At the r²SCAN+rVV10 level, CsAu9Ga16 in P4/mmm shows a formation energy of -0.20 eV/atom.

At the perturbation theory (r²SCAN) level, ZnMgAsI in #164 (temperature: 900, bands: hse06, carriers: holes, doping: 19) shows an electronic permittivity, as AMSET was given it of 7.1.

According to r2SCAN meta-GGA, Mn$_{2}$As in #129 has a shear modulus of 32 GPa and a Young's modulus of 83 GPa.

According to r2SCAN meta-GGA, Bi$_{3}$Ho$_{8}$O$_{8}$Te in #12 has a formation energy of -3.06 eV/atom.

At the HSE06 hybrid DFT level, Y$_{2}$O$_{2}$Se in #194 shows a calculated band gap of 3.11 eV.

According to r²SCAN+rVV10, HgAsF$_{6}$ in #148 has a volume of 14.2 Å³/atom.

According to r2SCAN meta-GGA, Sn$_{2}$Pt$_{2}$HfLu in #122 has a bulk modulus of 130 GPa.

According to HSE06 hybrid DFT, AuPt$_{2}$Zr$_{2}$YSb$_{4}$ in #122 has a calculated least direct gap of 0.87 eV and a calculated band gap with spin-orbit coupling of 0.67 eV.